Calculated properties

- Fe-Co-Ni compound Fe₂CoNi₂ [R-3m, No. 166]: DFT (r2SCAN) a-axis length 2.509 Å, lattice parameter c 30.64 Å, theoretical density 8.586 g/cm^3, mean nearest-neighbour (NN) spacing 2.485 Å, smallest interatomic separation 2.478 Å
- ordered SrAu₂Ga₁.₅Al₀.₅ [C222, No. 21], Pd_Au (site 3 of 3), 1-in-12 replacement: DFT (r2SCAN) a-axis length 6.289 Å, unit-cell edge length b 6.311 Å, lattice parameter c 10.67 Å, average nearest-neighbor distance at the 5-coordinate dopant site 2.535 Å, lattice volume change on a per-atom basis -0.458 %
- Zr₅Sb₃As [P6₃/mcm, No. 193], Sn_Sb, 1-in-12 replacement: DFT (r2SCAN) a-axis length 8.637 Å, lattice parameter c 5.939 Å, average nearest-neighbor distance at the 13-coordinate dopant site 3.222 Å, lattice volume change on a per-atom basis 0.023 %
- Ag₃TeSe₃Br [R3m, No. 160], Bi_Se, 1-in-12 replacement: hybrid DFT (HSE06) a-axis length 8.231 Å, lattice parameter c 12.11 Å, average nearest-neighbor distance at the 4-coordinate dopant site 2.881 Å, lattice volume change on a per-atom basis 1.572 %
- RbTlS₂O₈ [R32, No. 155], Se_S, 1-in-8 replacement: DFT (r2SCAN) a-axis length 4.926 Å, lattice parameter c 25.96 Å, average nearest-neighbor distance at the 4-coordinate dopant site 1.649 Å, lattice volume change on a per-atom basis 1.111 %
- MnFe2Pt2Ni5 [C2/m], Co substituting for Fe, 1 in 6: DFT-PBEsol a-axis length 8.013 Å, unit-cell edge length b 3.636 Å, lattice parameter c 8.111 Å, average nearest-neighbor distance at the 12-coordinate dopant site 2.529 Å, lattice volume change on a per-atom basis -0.512 %
- CrNiF6 [R-3], O substituting for F, 1 in 24: DFT (r2SCAN) a-axis length 4.903 Å, lattice parameter c 13.15 Å, average nearest-neighbor distance at the 2-coordinate dopant site 1.775 Å, lattice volume change on a per-atom basis -0.211 %
- Sc₂InN₃ (scandium indium nitride) [P4/mmm, No. 123]: DFT (r2SCAN) a-axis length 3.214 Å, lattice parameter c 13.74 Å